DFT (r2SCAN) predicts that Ni5Cs6F16 (Cmce) has a cell volume per atom of 17.8 A^3/atom. DFT (r2SCAN) predicts that Be2Hf (P6/mmm) has a cell volume per atom of 13.1 A^3/atom. vdW-DF-cx predicts that InAsSe (C2/m) has a cell volume per atom of 25.4 A^3/atom. DFT (r2SCAN) gives Ga3Co4Ti (I4/mmm) a cell volume per atom of 12.0 A^3/atom.